First-principles data

Formula	Space group	Theory	Mean ε2 over 800–2500 nm (interband only, no Drude term)
BaPd2Au	R-3m	r²SCAN	8.6
Zr4RhIr	I422	r²SCAN	50
Ta2Co3Au2	R-3m	r²SCAN	40
YRhGaAl4	P4/mmm	r²SCAN	20
cubic HfPtCuGa	F-43m	r²SCAN	16
monoclinic Sc4CTe2S	P2/m	r²SCAN	12
trigonal Pa2PI2	P-3m1	r²SCAN+rVV10	12
rhombohedral Mg3Zr2Pt2	R-3m	r²SCAN	28
Hf3PdPt2In2Al	Amm2	r²SCAN	22
tetragonal Sc3ZnAl2	P4/mmm	r²SCAN	20
tetragonal Pd5ZnSi	P4/mmm	r²SCAN	22
tetragonal Hf5Ru4Al	P4/mmm	r²SCAN	34
hexagonal YbZnPb	P63mc	r²SCAN	25
Sc2MgRh4In	R-3m	r²SCAN	41
LaAl2	Imma	r²SCAN	35
tetragonal YbAg2	I4/mmm	r²SCAN	31
tetragonal Ag2AuF	P4/mmm	r²SCAN	7.2
orthorhombic Ca7Sb3N2	Cmmm	r²SCAN	4.4
orthorhombic La2Rh2Ir3B4	Fmmm	r²SCAN	20
T2-phase Nb5GeB2	-	r²SCAN	38
orthorhombic Y2Rh2Ga	Immm	r²SCAN	32
tetragonal MgPd2Au	P4/mmm	r²SCAN	16
orthorhombic LaNiSi3	Cmmm	r²SCAN	25
orthorhombic W2NiIr	Pmmm	r²SCAN	49